Q: What does r2SCAN+SOC give for Hf2MoSiC4 (P3m1) (uniaxial [1-100] strain of +1.5%)?
A: The density of states within about 0.2 eV of the Fermi energy is 0.277 states/eV per atom.

Task: estimate the LDA result for TiMoC (Pmn21).
Answer: density of states within about 0.2 eV of the Fermi energy 0.403 states/eV per atom

Task: estimate the r²SCAN result for ordered LaSn0.25Ge0.75 (Cm) ((010) in-plane biaxial strain of -3%).
Answer: density of states within about 0.2 eV of the Fermi energy 0.893 states/eV per atom, elastic strain energy 23.48 meV atom⁻¹ and mean in-plane normal stress in the tension-positive convention -4.315 GPa

Q: What does r²SCAN give for Cu2SnSb (R-3m)?
A: The density of states within about 0.2 eV of the Fermi energy is 0.438 states/eV per atom, the average electron speed at the Fermi level is 10.59 10⁵ m/s, the C11 is 109.9 GPa, the C12 is 54.45 GPa, the C13 is 76.12 GPa and the C33 is 78.05 GPa.

Task: estimate the MS2 result for rock-salt ScSe (Fm-3m) (+0.75% biaxial strain in the (110) plane).
Answer: density of states within about 0.2 eV of the Fermi energy 0.589 states/eV per atom, average electron speed at the Fermi level 6.796 10⁵ m/s, elastic strain energy 0.728 meV atom⁻¹ and mean in-plane normal stress in the tension-positive convention 1.116 GPa

Task: estimate the r2SCAN+rVV10 result for PbSi2Ge2 (Cm).
Answer: density of states within about 0.2 eV of the Fermi energy 0.046 states/eV per atom

Q: What does WC give for MnPd2Ga (Fm-3m)?
A: The density of states within about 0.2 eV of the Fermi energy is 0.492 states/eV per atom, the average electron speed at the Fermi level is 6.347 10⁵ m/s, the spin polarization around the Fermi energy is -19.83 % and the largest atomic spin magnetic moment is 3.752 Bohr magnetons.

Task: estimate the r²SCAN result for Sc3LiIn3Si2 (P-62m).
Answer: density of states within about 0.2 eV of the Fermi energy 0.434 states/eV per atom

Task: estimate the r²SCAN result for MoW2 (Cmme).
Answer: density of states within about 0.2 eV of the Fermi energy 0.466 states/eV per atom, isotropically averaged Drude plasma energy 7.528 eV and ρ × λ (directional average) 8.058 10⁻¹⁶ Ω m²

Task: estimate the HSE12 result for CaMg2Cu3 (P4/mmm).
Answer: density of states within about 0.2 eV of the Fermi energy 0.305 states/eV per atom

Q: What does SCAN+rVV10 give for TiPd7 (Fm-3m) ((001) in-plane biaxial strain of +3%, no out-of-plane cell relaxation)?
A: The density of states within about 0.2 eV of the Fermi energy is 1.081 states/eV per atom.

Q: What does optB86b-vdW give for AuInTe4 (C2/m) (+1.5% biaxial strain in the (001) plane)?
A: The density of states within about 0.2 eV of the Fermi energy is 0.553 states/eV per atom.